Calculated properties

* CdPbCs$_{2}$Br$_{5}$Cl [Pmmm]: PBEsol (remark: doubtful: the cell and its end members may not have kept one structure) energy of mixing from Cs2PbCdBr6 and Cs2PbCdCl6 in the P4/mmm structure 11.76 meV/atom